r2SCAN molecular dynamics run on SiC in F-43m, recoiling C atom, bonded to 4 Si, 184-atom cell at 0 K, kicked about 3° off [111], 68° from pointing at a bonded neighbour, on a line that passes 1.6 Å from the Si atom 3.2 Å ahead (remark: not checked against measurements; from the kinematics of one head-on collision with a free atom) finished: E_min of H ions to transfer E_d (any surviving defect) = 68.9 eV, E_min of He ions to transfer E_d (any surviving defect) = 26.3 eV, E_min of B ions to transfer E_d (any surviving defect) = 19.8 eV, E_min of F ions to transfer E_d (any surviving defect) = 20.8 eV, E_min of Ar ions to transfer E_d (any surviving defect) = 27.7 eV, E_min of As ions to transfer E_d (any surviving defect) = 41.4 eV
r2SCAN molecular dynamics run on silicon (Si) in Fd-3m, cubic, PKA on the Si sublattice, bonded to 4 Si, 144-atom cell at 0 K, kicked about 3° off [-2-1-1], 59° from pointing at a bonded neighbour, on a line that passes 0.8 Å from the Si atom 4.4 Å ahead (remark: not checked against measurements; may be too low, as the damage wasn't relaxed; from the kinematics of one head-on collision with a free atom) finished: E_min of H ions to transfer E_d (any surviving defect) = 85.2 eV, E_min of He ions to transfer E_d (any surviving defect) = 26.1 eV, E_min of B ions to transfer E_d (any surviving defect) = 14.2 eV, E_min of F ions to transfer E_d (any surviving defect) = 11.8 eV, E_min of Ar ions to transfer E_d (any surviving defect) = 11.8 eV, E_min of As ions to transfer E_d (any surviving defect) = 14.4 eV